{"formula": "orthorhombic LaLuCo2Si2", "sg": "Imma", "case": "uniaxially strained by -2.4% along [100]", "xc": "GGA-PBEsol", "remark": "doubtful: two programs disagree under PBEsol", "longitudinal stress in uniaxial tension (+) or compression (−) [GPa]": -3.913}
{"formula": "tetragonal Sc5Co4Ni", "sg": "P4/mmm", "case": "uniaxially strained by +1.6% along [100]", "xc": "HSE", "longitudinal stress in uniaxial tension (+) or compression (−) [GPa]": 2.367}
{"formula": "trigonal CaSn2", "sg": "P-3m1", "case": "+4.5% strain along the [11-20] axis, no transverse cell relaxation", "xc": "HSE", "longitudinal stress in uniaxial tension (+) or compression (−) [GPa]": 2.983}
{"formula": "tetragonal potassium niobium oxide", "case": "uniaxially strained by -4.5% along [001]", "xc": "GGA-PBEsol", "remark": "doubtful: two programs disagree under PBEsol", "longitudinal stress in uniaxial tension (+) or compression (−) [GPa]": -11.63}
{"formula": "trigonal In4N3As", "sg": "P3m1", "case": "uniaxially strained by -3.6% along [0001]", "xc": "SOGGA", "longitudinal stress in uniaxial tension (+) or compression (−) [GPa]": -4.633}
{"formula": "hexagonal SrHgSi", "sg": "P6_3/mmc", "case": "uniaxially strained by +2.4% along [0001]", "xc": "r²SCAN", "remark": "doubtful: the k-mesh, or the interpolation on it, may be too coarse", "longitudinal stress in uniaxial tension (+) or compression (−) [GPa]": 1.479}
{"formula": "monoclinic Cu2CdSiSSe3", "sg": "Cm", "case": "uniaxially strained by -1.6% along [100]", "xc": "TM", "longitudinal stress in uniaxial tension (+) or compression (−) [GPa]": -0.980}
{"formula": "NaAg2ScCl6", "sg": "R-3", "case": "+1% uniaxial strain along [1-100]", "xc": "HSE", "longitudinal stress in uniaxial tension (+) or compression (−) [GPa]": 0.275}
{"formula": "cubic Ti3InN", "sg": "Pm-3m", "case": "uniaxially strained by +4.5% along [001]", "xc": "GGA-PBEsol", "longitudinal stress in uniaxial tension (+) or compression (−) [GPa]": 3.391}
{"formula": "tetragonal VCo3Al2", "sg": "P4/mmm", "case": "uniaxially strained by -2.4% along [001]", "xc": "HSE", "remark": "doubtful", "longitudinal stress in uniaxial tension (+) or compression (−) [GPa]": -1.771}
{"formula": "orthorhombic Ti5Pd", "sg": "Cmmm", "case": "uniaxially strained by +1% along [100]", "xc": "MEAM (force field)", "longitudinal stress in uniaxial tension (+) or compression (−) [GPa]": 0.841}